Simulation summary

[PET-OMat-S (machine-learned potential)] Sn3CdTe4 in Pm-3m: G_VRH = 21.00 GPa, Young's modulus E in the Hill approximation = 53.55 GPa, elastic modulus C11 = 94.60 GPa, elastic modulus C12 = 12.17 GPa, elastic modulus C44 = 12.89 GPa, maximum zone-centre phonon frequency ω_max of the modelled cell = 120.2 cm-1